compound	system	method	remark	-1/-2 trap level above the valence band edge of 4H-SiC [eV]
interstitial O near the interface of SiO2 with the polar 4H-SiC faces, (0001) and (000-1)	2.0 Å into the amorphous SiO2 from interface 2, the C face, (000-1), of 4H-SiC against SiO2, bonded to 1 O + 1 Si at charge 0, bonded to 2 Si at charge -2	DFT-r2SCAN	one site in one model; its rebonding leaves an atom further out short of a bond; not converged with the cell's size; its depth differs with its charge; the same calculation in HSE06 missed its lab check	1.81